Calculated properties

Compound	Space group	System	Functional	Remark	Result	experimental value
Y2BiTaO7	Imma	-	MACE-MPA-0 (machine-learned potential)	-	heat of formation -2.99 eV per atom	-
MgZn5O6	Cm	-	DFT-PBE	-	V/N 12.4 Å³/atom	-
SrHfSb2Te2	P4mm	-2.25% biaxial strain parallel to (100)	DFT-PBEsol	-	wavenumber of the lowest-lying optical phonon at the Brillouin zone centre (negative if imaginary) 49.70 cm^-1	-
Mg3ZnO4	Pm-3m	-	DFT-PBEsol	-	isotropic shear modulus μ (Hill approximation) 111.4 GPa; VRH Young's modulus 273.8 GPa; single-crystal elastic constant C11 288.6 GPa; single-crystal elastic constant C12 107.9 GPa; single-crystal elastic constant C44 128.2 GPa	-
In4Se3S	P3m1	-	PBE+D3(BJ)	-	wavenumber of the lowest-lying optical phonon at the Brillouin zone centre (negative if imaginary) 20.62 cm^-1	-
2H-CuScO2	P63/mmc	on the lattice of CuInO2	MACE-MPA-0 (machine-learned potential)	-	wavenumber of the lowest-lying optical phonon at the Brillouin zone centre (negative if imaginary) 53.83 cm^-1	-
Al4P2AsSb	Cm	-	HSEsol	-	theoretical min. direct gap 1.538 eV	-
ZrTi2O6	C222	-	DFT-PBE	-	mass density 2.387 g/cm3; average nearest-neighbor distance ⟨d_NN⟩ 1.837 Å; cell parameter a 5.819 Å; b lattice parameter 10.41 Å; lattice constant c 6.500 Å; ⟨d_NN⟩ (Zr site, 4-fold coordination) 1.968 Å	ZrTi2O6 (srilankite, Pbcn): density 4.77 g/cm³
Ta2MoGeSi5	Cm	-	DFT-PBEsol	-	mass density 8.661 g/cm3; average nearest-neighbor distance ⟨d_NN⟩ 2.642 Å; cell parameter a 8.715 Å; b lattice parameter 3.253 Å; lattice constant c 9.779 Å; lattice parameter β (conventional cell) 111.9 deg	-
InAl2P2As	P3m1	-	LAK	-	wavenumber of the lowest-lying optical phonon at the Brillouin zone centre (negative if imaginary) 82.36 cm^-1	-
InGaS2	P4/mmm	-	DFT-PBEsol	-	wavenumber of the lowest-lying optical phonon at the Brillouin zone centre (negative if imaginary) 68.16 cm^-1	-
Cu6TaVSe8	P-4m2	-2% biaxial strain parallel to (001)	MACE-MPA-0 (machine-learned potential)	-	V/N 22.4 Å³/atom	-
zinc-blende cadmium(II) selenide	-	+0.5% uniaxial deformation along [110]	DFT-PBE	-	theoretical band-gap energy 0.45 eV	unstrained CdSe (sphalerite, F-43m): band gap 1.7 eV (300 K, direct)
Sn9Ge3O16	C222	in the Sn9Pb3O16 lattice	SCAN	doubtful	direction-averaged hole mass m_h (harmonic mean) 1.652 m₀	-
Ga7P6As	Cm	-	DFT-PBEsol	-	heat of formation -0.39 eV per atom	-
barium aluminum tantalate (Ba2AlTaO6)	P4/mmm	-	MACE-MPA-0 (machine-learned potential)	-	B_0 148 GPa	-